DFT results

Ge2NPO (0 1 0) (space group Cc), 6.2 Å film | AM05 | conduction band minimum below the vacuum level 4.1 eV
In4AlP5 (11-20) (space group R3m), 4.1 Å film | PBE | conduction band minimum below the vacuum level 3.6 eV